At the r2SCAN+rVV10 level, LaYTe2 in R-3m, rhombohedral shows a plasma frequency of 5.03 eV, a rms Fermi velocity of 6.97 ×10⁵ m/s, a resistivity times mean free path of 14.4 ×10⁻¹⁶ Ω m², a lowest plasma frequency of 4.95 eV, a highest plasma frequency of 5.18 eV and a resistivity times mean free path along best axis of 13.6 ×10⁻¹⁶ Ω m².
At the r2SCAN+rVV10 level, CaInAs in P4/nmm, tetragonal shows a plasma frequency of 3.58 eV, a rms Fermi velocity of 6.88 ×10⁵ m/s, a resistivity times mean free path of 28.1 ×10⁻¹⁶ Ω m², a lowest plasma frequency of 2.40 eV, a highest plasma frequency of 4.04 eV and a resistivity times mean free path along best axis of 22.7 ×10⁻¹⁶ Ω m².